Compound; Space group; Method; Result
Sc3Pd2Ni; P4/mmm; HSE06 hybrid DFT; DOS within ~0.2 eV of EF 0.506 states/eV per atom
LaCoNiB2; I-4m2; SevenNet-0 (machine-learned potential); frequency of the lowest Γ-point optical mode (negative values denote imaginary frequencies) 94.59 cm⁻¹